1. HfSnPt2Se8 in P2/m, -1.5% (001) biaxial strain: HSE06 hybrid DFT calculated Eg (direct) 1.507 eV
2. Rb2SrCdBi2 in P-4m2: HSE06 hybrid DFT calculated Eg (direct) 0.572 eV, harmonic average of the effective mass of holes over crystal directions 0.611 mₑ
3. V2MoO8 in Cmm2, uniaxial [100] strain of +1.5%, laterally clamped: HSE06 hybrid DFT calculated Eg (direct) 2.525 eV
4. Al5C3N in P63mc: DFT-LDA calculated Eg (direct) 1.540 eV